Calculated properties

Th₂B₂C₃ (space group No. 12); DFT (r2SCAN); bulk modulus B: 165 GPa
Si5O(PO4)6 (space group R-3); r2SCAN+rVV10; bulk modulus B: 89 GPa
L10 MnGa; DFT (r2SCAN); bulk modulus B: 101 GPa
Sb₂Te₃ (space group No. 62); r2SCAN+rVV10; bulk modulus B: 24 GPa; vs observed: Sb2Te3 (R-3m): bulk modulus = 44.8 GPa (single crystal)